Cs2K5O2Br3 (I4/mmm, #139) | r2SCAN+rVV10 | formation enthalpy: -1.63 eV atom⁻¹
quadruple perovskite YMn3Al4O12 | r2SCAN+U | formation enthalpy: -2.98 eV atom⁻¹
Fe8Ge (I4/mmm, #139) | r²SCAN | formation enthalpy: 0.04 eV atom⁻¹
Hf6Al7 (R-3m, #166) | r²SCAN | formation enthalpy: -0.49 eV atom⁻¹
rock-salt lithium bromide (Fm-3m, #225) | r2SCAN+rVV10 | formation enthalpy: -1.74 eV atom⁻¹ [experiment: formation enthalpy -83.9 kcal/mol (NaCl type, 298 K)]
Tb2PtGe3 (P6/mmm, #191) | r²SCAN | formation enthalpy: -0.98 eV atom⁻¹
ordered LiSn0.5Si0.5S2 (I-42m, #121) | r2SCAN+rVV10 | formation enthalpy: -1.01 eV atom⁻¹
CoIr3 (I4/mmm, #139) | PBEsol | formation enthalpy: 0.01 eV atom⁻¹